First-principles data

DFT-r2SCAN predicts that Ta2Rh5Ga (Pbam, No. 55) has an absorption of a small sphere in water (400 to 700 nm) of 6.4 μm²/μm³ and an absorption of a small sphere in water (700 to 1350 nm) of 2.9 μm²/μm³. DFT-r2SCAN gives Ag4Au4Sn (I4/mmm, No. 139) an absorption of a small sphere in water (400 to 700 nm) of 26 μm²/μm³ and an absorption of a small sphere in water (700 to 1350 nm) of 2.1 μm²/μm³. DFT-r2SCAN gives Sr2Rh3PdAs4 (P-4m2, No. 115) an absorption of a small sphere in water (400 to 700 nm) of 30 μm²/μm³ and an absorption of a small sphere in water (700 to 1350 nm) of 6.6 μm²/μm³. DFT-r2SCAN gives YIrAl (Pbcm, No. 57) an absorption of a small sphere in water (400 to 700 nm) of 15 μm²/μm³ and an absorption of a small sphere in water (700 to 1350 nm) of 5.0 μm²/μm³. DFT-r2SCAN gives Sc2Rh2O7 (Fd-3m) an absorption of a small sphere in water (400 to 700 nm) of 1.8 μm²/μm³ and an absorption of a small sphere in water (700 to 1350 nm) of 6.6 μm²/μm³. DFT-r2SCAN gives Ti2Nb2C3 (C2/m, No. 12) an absorption of a small sphere in water (400 to 700 nm) of 14 μm²/μm³ and an absorption of a small sphere in water (700 to 1350 nm) of 4.9 μm²/μm³. DFT-r2SCAN gives SrAlSn2 (P21/m, No. 11) an absorption of a small sphere in water (400 to 700 nm) of 10 μm²/μm³ and an absorption of a small sphere in water (700 to 1350 nm) of 6.1 μm²/μm³. DFT-r2SCAN gives Ba2MgZn3 (Cmcm) an absorption of a small sphere in water (400 to 700 nm) of 20 μm²/μm³ and an absorption of a small sphere in water (700 to 1350 nm) of 5.8 μm²/μm³. DFT-r2SCAN gives BaNiSi3 (I4mm, No. 107) an absorption of a small sphere in water (400 to 700 nm) of 13 μm²/μm³ and an absorption of a small sphere in water (700 to 1350 nm) of 6.1 μm²/μm³. r²SCAN+rVV10 predicts that Ag2CdGeTe2Se2 (Fmm2) has an absorption of a small sphere in water (400 to 700 nm) of 7.4 μm²/μm³ and an absorption of a small sphere in water (700 to 1350 nm) of 2.9 μm²/μm³. DFT-r2SCAN predicts that Y6Cu5Au (Cmmm, No. 65) has an absorption of a small sphere in water (400 to 700 nm) of 31 μm²/μm³ and an absorption of a small sphere in water (700 to 1350 nm) of 6.1 μm²/μm³. DFT-r2SCAN predicts that PdZn5 (Pmmn, No. 59) has an absorption of a small sphere in water (400 to 700 nm) of 15 μm²/μm³ and an absorption of a small sphere in water (700 to 1350 nm) of 2.5 μm²/μm³.